Computed values

PBEsol predicts that the (100) surface of Zr4NS [I41md] (7.9 Å film) has an E_vac − E_F of 3.32 eV.

PBEsol+DMFT gives Al₄CoRuSc₃ [P-6] a max. long-lived d moment (PM state) of 0.133 μB, a largest instantaneous d-shell moment m_inst of 1.422 μB and a quasiparticle mass renormalization of 1.107.

PET-OMat-S (machine-learned potential) gives MnRh₄Ti₅ (110) [P4/mmm] (film 8.4 angstroms in thickness) a surface energy of 1.95 J/m^2.

PET-OMat-S (machine-learned potential) predicts that Al₄CaNi₂Sc (010) [Amm2] (film 10.0 angstroms in thickness) has a surface energy of 1.39 J/m^2.

PBEsol predicts that Ni₇Si₃ (100) [C2/m] (film 17.9 angstroms in thickness) has a surface energy of 2.18 J/m^2.

PET-OMAD-S (machine-learned potential) predicts that GeSc₈Se₄Sn₃ [R-3m] has a formation energy of -1.18 eV/atom.

r²SCAN predicts that a neutral interstitial H atom in HfSeTe [C2/m] (36-atom cell, μ_i = μ_i(pure element)) (remark: doubtful: it includes the strain energy of another functional's geometry) has a defect formation energy of 1.11 eV.

rev-vdW-DF2 predicts that the (101) surface of Pt3Ga [I4/mcm] (4.5 Å film) (remark: doubtful: it includes the strain energy of another functional's geometry) has a surface energy of 1.80 J/m^2.

r2SCAN+rVV10 gives Sb substituting for Si (site 4 of 4) in Ti4RuNi3Si4 [Pm] (1 in 8) an electronic density of states near the Fermi level (within about 0.4 eV) of 0.614 states/eV per atom.

r²SCAN gives the neutral Au vacancy (site 3 of 7) in Au₁₄CuGe [Amm2] (32-atom cell, μ_i = μ_i(pure element)) a defect formation energy of 0.16 eV.

r²SCAN gives a neutral Pd-on-Mg antisite in Mg2HfPd9 [P4/mmm] (48-atom cell, from the pure elements) a defect formation energy of 1.64 eV.

rev-vdW-DF2 predicts that GePdS₂Te [C2/m] has a harmonic average of the effective mass of holes over crystal directions of 0.634 m_e.

r²SCAN gives Rh₃Sn (111) [Pm-3m] (film 6.8 angstroms in thickness) a surface energy of 1.41 J/m^2.

BEEF-vdW gives Si4SeS [P-1] a cell volume per atom of 23.6 A^3/atom.

SevenNet-0+D3(BJ) (machine-learned potential) gives Bi₂MgO₄ [C2/m] a formation energy of -1.71 eV/atom.

SevenNet-l3i5 (machine-learned potential) predicts that Heusler Co₂SnTi (110) [Fm-3m] (film 6.4 angstroms in thickness) has a surface energy of 1.31 J/m^2.

optB88-vdW predicts that the (100) surface plane of Li₃NbO₄ (trilithium niobate) [I4/mmm] (film 8.2 angstroms in thickness) has a conduction band minimum below the vacuum level of 3.58 eV.

r²SCAN predicts that Sb substituting for P in Cu3PSe4 [I-42m] (1 in 5) has a computed energy separation between the highest filled and lowest empty states of 0.054 eV.

MACE-MPA-0 (machine-learned potential) gives Fe substituting for Ti in D022 TiAl3 [I4/mmm] (1 in 9) a substitutional energy of 1.41 eV.

HSE06 gives Ca₄S₅Sr (110) [C2/m] (film 11.4 angstroms in thickness) a conduction band minimum below the vacuum level of 2.26 eV.

PBEsol predicts that Co₃Fe₅ (100) [I4/mmm] (film 4.0 angstroms in thickness) has an electronic density of states near the Fermi level (within about 0.2 eV) of 0.886 states/eV per atom and a largest local magnetic moment (spin contribution) of 2.770 μB.

rVV10 predicts that Cl on the O site (site 1 of 3) in V₃O₇ (trivanadium heptaoxide) [Pmmn] (on 1 of 28 sublattice sites) has a total spin magnetic moment of the cell of 5 μB and a largest local magnetic moment (spin contribution) of 1.060 μB.

r²SCAN gives Bi substituting for As (3-fold site) in Ca3Cu2Mn2As4 [P-3m1] (1 in 12) an a-axis lattice constant of 4.221 angstrom, a unit cell dimension c of 15.02 angstrom, an average bond length at the dopant site (3 nearest neighbors) of 2.601 angstrom and a lattice volume change on a per-atom basis of 2.482 %.

r2SCAN+SOC predicts that MgScZr₂ (110) [P4mm] (film 4.5 angstroms in thickness) has an E_vac − E_F of 3.54 eV.